When the (100) surface of HfZrO4 (I-4m2) (4.0 Å film) is calculated with PET-OMAD-S (machine-learned potential), the surface energy is 0.92 J/m2.
When the TaPbSe2(11-20) surface (P-6m2, No. 187) (film thickness 5.1 Å) is calculated with PBEsol, the surface energy is 0.97 J/m2.
When the (010) surface of CdHgZn2S4 (Cm) (9.9 Å film) is calculated with PBE+D3 (remark: doubtful: it includes the strain energy of another functional's geometry), the surface energy is 0.45 J/m2.
When the (110) surface of fluorite CdF2 (Fm-3m) (7.5 Å film) is calculated with PET-MAD-S 1.6 (machine-learned potential), the surface energy is 0.70 J/m2.
We ran PBEsol on the InGa4Sb5(11-20) surface (R3m, No. 160) (film thickness 4.4 Å) and found that its surface energy is 0.43 J/m2.
When the Sc2TiSiO7(010) surface (Cm, No. 8) (film thickness 4.3 Å) is calculated with r2SCAN, the surface energy is 1.52 J/m2.
When the ZrTiSi2(100) surface (P21/m, No. 11) (film thickness 5.1 Å) is calculated with PET-MAD-S 1.6 (machine-learned potential), the surface energy is 1.92 J/m2.
We ran LDA on the (001) surface of B20 NiSi (P213) (4.5 Å film) and found that its surface energy is 1.29 J/m2.
We ran PBE on the In3Ga2AsSb4(11-20) surface (R3m, No. 160) (film thickness 6.8 Å) and found that its surface energy is 0.40 J/m2.
We ran PBE on the (11-20) surface of Hg2PBr (R3m) (6.5 Å film) and found that its surface energy is 0.04 J/m2.
We ran SevenNet-0 (machine-learned potential) on the (11-20) surface of In3Al2PAs4 (R3m) (6.3 Å film) and found that its surface energy is 0.45 J/m2.
We ran PBE on the Hf3ZrN4(100) surface (Imm2, No. 44) (film thickness 7.9 Å) and found that its surface energy is 2.48 J/m2.
We ran PBE on the manganese disulfide(001) surface (Pa-3, No. 205) (film thickness 5.5 Å) and found that its surface energy is 0.58 J/m2.
We ran PBEsol on the Ge5STe4(010) surface (Cm, No. 8) (film thickness 8.1 Å) (remark: doubtful: it includes the strain energy of another functional's geometry) and found that its surface energy is 0.34 J/m2.
When the ZnLa2P2Te(11-20) surface (P-6m2, No. 187) (film thickness 4.6 Å) is calculated with PET-OMat-S+D3(BJ) (machine-learned potential), the surface energy is 0.67 J/m2.
We ran PBEsol on the NbWMo(010) surface (Fmm2, No. 42) (film thickness 4.5 Å) and found that its surface energy is 2.98 J/m2.
We ran PET-MAD-S 1.6+D3(BJ) (machine-learned potential) on the (110) surface of NbAs (I41md) (7.3 Å film) and found that its surface energy is 2.39 J/m2.
We ran MACE-MPA-0 (machine-learned potential) on the CoCrSi2(001) surface (P21, No. 4) (film thickness 4.6 Å) and found that its surface energy is 2.13 J/m2.
When the In3GaP4(010) surface (Cm, No. 8) (film thickness 10.2 Å) is calculated with CHGNet 0.3.0 (machine-learned potential), the surface energy is 0.19 J/m2.
We ran PBEsol+D3(BJ) on the (110) surface of cubic BaCl2 (Fm-3m) (10.3 Å film) and found that its surface energy is 0.48 J/m2.
We ran PBE on the (110) surface of Si3Ge2C3 (Fmm2) (7.1 Å film) (remark: doubtful: it includes the strain energy of another functional's geometry) and found that its surface energy is 1.56 J/m2.
When the lithium niobite(11-20) surface (P63/mmc, No. 194) (film thickness 4.3 Å) is calculated with PBEsol, the surface energy is 2.39 J/m2.
When the B1 scandium nitride(001) surface (film thickness 6.8 Å) is calculated with LAK (remark: doubtful: it includes the strain energy of another functional's geometry), the surface energy is 1.31 J/m2.
When the Ga3Al2P2As3(100) surface (Imm2, No. 44) (film thickness 8.0 Å) is calculated with PET-OMat-S (machine-learned potential), the surface energy is 0.68 J/m2.
When the α-cristobalite silica(100) surface (P41212, No. 92) (film thickness 7.5 Å) is calculated with rigid-ion Morse (force field), the surface energy is 1.63 J/m2. Experimentally, SiO2 (amorphous) has a mean surface energy of 0.259 J/m² (296 K, heat of solution).
When the YSc2N3(001) surface (Immm, No. 71) (film thickness 9.8 Å) is calculated with PET-OMat-S (machine-learned potential), the surface energy is 2.69 J/m2.
When the rock-salt titanium nitride(001) surface (film thickness 6.3 Å) is calculated with PET-OMAD-S (machine-learned potential), the surface energy is 1.36 J/m2.
We ran r²SCAN+D4+SOC on the (11-20) surface of HgMgTe2 (R3m) (9.2 Å film) (remark: doubtful: it includes the strain energy of another functional's geometry) and found that its surface energy is 0.33 J/m2.
We ran PBEsol on the layered α-lithium aluminate(11-20) surface (film thickness 8.5 Å) (remark: doubtful: it includes the strain energy of another functional's geometry) and found that its surface energy is 2.16 J/m2.
We ran PBEsol on the IrCS4(010) surface (P21/c, No. 14) (film thickness 11.3 Å) and found that its surface energy is 0.63 J/m2.
When the CoNi2Si6(11-20) surface (P-3m1, No. 164) (film thickness 5.7 Å) is calculated with PBE, the surface energy is 1.47 J/m2.
We ran PET-MAD-S 1.6 (machine-learned potential) on the wurtzite aluminum arsenide(11-20) surface (P63mc, No. 186) (film thickness 8.0 Å) and found that its surface energy is 0.76 J/m2.